1. the reaction WO2I2* → WO2I* + I* on W(110): optB88-vdW//rev-vdW-DF2 (remark: this method puts whole depositions too far uphill) reaction energy (each species adsorbed separately) 0.01 eV
2. Si0.5Ge0.5(100)-(2×1), with one Cl on each dimer atom, etch step (*Ge)(*Si)SiCl2 → the surface without it + SiCl2(g) (SiCl2 leaving; once the site has reacted with 1 HCl), 1.22 nm² cell: r2SCAN+rVV10 (remark: this method missed its lab check on desorption; includes the strain of a crowded layer; one random arrangement of the alloy) reaction energy (to the separated products) 2.89 eV